Q: What does r²SCAN+rVV10 give for C18H20N2 (P21/c)?
A: The energy above hull (E_hull) is 158 meV per atom, the atomization energy per atom is 4.90 eV per atom and the mass density is 1.28 g/cm3.